First-principles data

compound  functional  result
cubic SrZrO₃ (100) covered by PtGeSe (010)  r²SCAN+rVV10 with HSE06 band edges  Ev(PtGeSe) - Ev(SrZrO₃) 0.11 eV; Ec(PtGeSe) - Ec(SrZrO₃) -3.84 eV
Li₂Te (110) covered by La₂Hf₂O₇ (110)  r²SCAN+rVV10 with HSE06 band edges  Ev(La₂Hf₂O₇) - Ev(Li₂Te) -2.11 eV; Ec(La₂Hf₂O₇) - Ec(Li₂Te) 0.88 eV
Fm-3m MnS(100) on Pna21 ZnSiN2(010)  r²SCAN+rVV10 with HSE06 band edges  Ev(MnS) - Ev(ZnSiN₂) 1.13 eV; Ec(MnS) - Ec(ZnSiN₂) -0.93 eV
Fm-3m RbI(100) on I4/mmm Ba2ZrO4(001)  r²SCAN+rVV10 with HSE06 band edges  Ev(RbI) - Ev(Ba₂ZrO₄) -0.70 eV; Ec(RbI) - Ec(Ba₂ZrO₄) -0.70 eV
CaPtO₃ (110) covered by Rb₂TeCl₆ (110)  r²SCAN+rVV10 with HSE06 band edges  Ev(Rb₂TeCl₆) - Ev(CaPtO₃) -0.26 eV; Ec(Rb₂TeCl₆) - Ec(CaPtO₃) -0.29 eV
cubic C (110) covered by PbSe (110)  r²SCAN+rVV10 with HSE06 band edges  Ev(PbSe) - Ev(C) 1.27 eV
MgGeN₂ (010) covered by trigonal Si₃N₄ (101̄0)  r²SCAN+rVV10 with HSE06 band edges  Ev(Si₃N₄) - Ev(MgGeN₂) 0.80 eV; Ec(Si₃N₄) - Ec(MgGeN₂) 2.77 eV
MgF₂ (101) covered by LiO (0001)  r²SCAN+rVV10 with HSE06 band edges  Ev(LiO) - Ev(MgF₂) 4.36 eV; Ec(LiO) - Ec(MgF₂) -0.91 eV